Cu₂V (Immm)
functional: hybrid DFT (HSE06)
lowest q = 0 optical phonon frequency ν_opt (minus sign if imaginary): 116.8 cm^-1

Al₂CuTi (I4̄m2)
functional: hybrid DFT (HSE06)
remark: without LO-TO splitting
maximum zone-center phonon frequency (no LO-TO splitting): 358 cm^-1

Heusler Co₂GaMn
functional: PET-OMat-S (machine-learned potential)
volume: 11.5 Å³ per atom

Au₂InPd (I4/mmm)
functional: DFT (PBEsol)
near-Fermi-level density of states (DOS, window half-width ≈ 0.2 eV): 0.355 states/eV per atom
average v_F: 9.764 10⁵ m/s
G_Hill: 26.77 GPa
VRH-averaged elastic modulus E: 75.86 GPa
C11: 183.9 GPa
C12: 164.3 GPa